Computed values

compound	method	remark	result
Ga_S point defect in suspended monolayer 2H-MoS2	r2SCAN+rVV10	a lower bound, as the guest's own compounds aren't counted; not checked against measurements	E^f[D^0] at the Mo-rich limit, with solid Ga as the Ga reservoir 2.06 eV; E^f[D^0] at the S-rich limit, with solid Ga as the Ga reservoir 3.45 eV
Nb_Hf in free-standing monolayer 1T-HfSe2	HSE06	a lower bound, as the guest's own compounds aren't counted; not checked against measurements	formation energy of the neutral defect under Hf-rich conditions, with μ_Nb referenced to bcc Nb 2.22 eV; formation energy of the neutral defect under Se-rich conditions, with μ_Nb referenced to bcc Nb -2.43 eV
Cl_S in free-standing monolayer 2H-WS2 under 4% biaxial tensile strain	rev-vdW-DF2	depends on the cell's size; not checked against measurements	neutral-defect formation energy versus Cl2(g) and α-S 1.21 eV
out-of-plane pair of neighboring N_Se substitutions in unsupported monolayer 2H-WSe2	r2SCAN+rVV10	a lower bound, as the guest's own compounds aren't counted; not checked against measurements	E_f (q = 0, W-rich, μ_N from N2 gas) 0.87 eV; E_f (q = 0, Se-rich, μ_N from N2 gas) 2.49 eV
S_Se in free-standing monolayer 1T-ZrSe2	rev-vdW-DF2	a lower bound, as the guest's own compounds aren't counted; not checked against measurements	E_f(q = 0), Zr-rich, μ_S = μ(α-S) -2.36 eV; E_f(q = 0), Se-rich, μ_S = μ(α-S) -0.42 eV
rhenium substituting for molybdenum in a free-standing 2H Janus MoSSe single layer	r2SCAN+rVV10	not checked against measurements	formation energy of the neutral defect relative to bulk hcp Re and bulk bcc Mo 1.90 eV
Pd on Pt's site beside a vacancy of Se in free-standing monolayer 1T-PtSe2	rev-vdW-DF2	a lower bound, as the guest's own compounds aren't counted; not checked against measurements	E_f (q = 0, Pt-rich, μ_Pd = μ(fcc Pd)) 1.54 eV; E_f (q = 0, Se-rich, μ_Pd = μ(fcc Pd)) 1.10 eV
Al_Sn in free-standing monolayer 1T-SnS2	HSE06	not checked against measurements	formation energy when neutral (from fcc Al and α-Sn) -0.27 eV
Ir_Mo point defect in suspended monolayer 2H-MoTe2	rev-vdW-DF2	a lower bound, as the guest's own compounds aren't counted; not checked against measurements	E_f (q = 0, Mo-rich, μ_Ir = μ(fcc Ir)) 1.71 eV; E_f (q = 0, Te-rich, μ_Ir = μ(fcc Ir)) 1.18 eV
Mg_Sn in free-standing monolayer 1T-SnSe2	HSE06	not checked against measurements	formation energy when neutral (from hcp Mg and α-Sn) -0.45 eV
free-standing monolayer phosphorene with an Co adatom	r2SCAN+rVV10	the same atoms are lower as another defect; not checked against measurements	q = 0 formation energy w.r.t. hcp Co 1.67 eV
an adatom of Bi on free-standing monolayer InSe	rev-vdW-DF2	not checked against measurements	neutral defect formation energy relative to bulk Bi 2.39 eV